PBE gives YNbO₄ (P-4m2) (at p = 16 GPa) (remark: doubtful) a direction-averaged hole mass m_h (harmonic mean) of 1.385 m_e.